ordered RbIBr0.5Cl0.5 (Cm, monoclinic) by GGA-PBEsol -> length of lattice vector a 22.85 Å, b-axis length 4.710 Å, length of lattice vector c 4.690 Å, volumetric mass density 3.555 g/cc, average nearest-neighbour interatomic distance 3.046 Å, average distance from Rb to its 5 nearest neighbors 3.358 Å
rubidium thallium iodide (Rb2TlI3) (Immm, orthorhombic), under biaxial strain of +1.5% in the (001) plane by HSE -> length of lattice vector a 5.263 Å, b-axis length 7.437 Å, length of lattice vector c 15.37 Å, volumetric mass density 4.174 g/cc, average nearest-neighbour interatomic distance 3.640 Å, minimum first-shell coordination distance d_min of Tl 3.601 Å
intermetallic YRu (P6_3/mmc, hexagonal) by r²SCAN -> length of lattice vector a 4.707 Å, length of lattice vector c 4.784 Å, volumetric mass density 6.872 g/cc, average nearest-neighbour interatomic distance 2.681 Å
Al5P2As3 (I-4m2), at 1.5 GPa by r²SCAN -> length of lattice vector a 3.937 Å, length of lattice vector c 27.79 Å, volumetric mass density 3.251 g/cc, average nearest-neighbour interatomic distance 2.404 Å, minimum first-shell coordination distance d_min of As 2.431 Å, longest As–X distance (X = first-shell neighbor) 2.432 Å
ordered In0.5Ga0.5Se (R-3m, rhombohedral) by r²SCAN -> length of lattice vector a 4.049 Å, volumetric mass density 5.974 g/cc, average nearest-neighbour interatomic distance 2.847 Å
LaRuGe (P4/nmm) by r²SCAN -> length of lattice vector a 4.340 Å, length of lattice vector c 7.074 Å, volumetric mass density 7.793 g/cc, average nearest-neighbour interatomic distance 2.703 Å, average distance from Ge to its 4 nearest neighbors 2.519 Å
zinc cadmium aluminum selenide (ZnCd2Al2Se6) (P1, triclinic) by r²SCAN -> length of lattice vector a 7.132 Å, b-axis length 7.145 Å, length of lattice vector c 7.736 Å, volumetric mass density 4.668 g/cc, average nearest-neighbour interatomic distance 2.430 Å
ordered Si0.5Ge0.375Sn0.125 (Cm, monoclinic), under biaxial strain of -2% in the (001) plane by GGA-PBEsol -> length of lattice vector a 14.03 Å, b-axis length 3.924 Å, length of lattice vector c 6.613 Å, volumetric mass density 4.114 g/cc, average nearest-neighbour interatomic distance 2.385 Å, minimum first-shell coordination distance d_min of Ge 2.346 Å
intermetallic Ta2NbWRu2 (Cmmm, orthorhombic), pressurized to 20 GPa by r²SCAN -> length of lattice vector a 4.371 Å, b-axis length 13.25 Å, length of lattice vector c 3.116 Å, volumetric mass density 15.48 g/cc, average nearest-neighbour interatomic distance 2.682 Å, minimum first-shell coordination distance d_min of Ta 2.681 Å
ordered In0.2Ga0.6Al0.2As0.4Sb0.6 (Cm, monoclinic) by HSE -> length of lattice vector a 14.11 Å, b-axis length 4.265 Å, length of lattice vector c 10.48 Å, volumetric mass density 5.233 g/cc, average nearest-neighbour interatomic distance 2.566 Å, β angle of the conventional unit cell 119.3 degrees
InNbO4 (Pnc2), -2.4% biaxial strain in the (001) plane by r²SCAN -> length of lattice vector a 5.075 Å, b-axis length 4.715 Å, length of lattice vector c 5.971 Å, volumetric mass density 6.316 g/cc, average nearest-neighbour interatomic distance 1.929 Å, minimum first-shell coordination distance d_min of O 1.867 Å
ordered GaP0.2As0.8 (R3m, rhombohedral) by r²SCAN -> length of lattice vector a 3.977 Å, length of lattice vector c 48.69 Å, volumetric mass density 5.074 g/cc, average nearest-neighbour interatomic distance 2.423 Å